{"formula": "Au3Zn5Cu3", "sg": "Cm", "xc": "BLYP", "remark": "doubtful: it includes the strain energy of another functional's geometry", "energy relative to the composition-weighted average of Au3Cu8 and Au3Zn8 in their C2/m forms [meV atom⁻¹]": -61.77}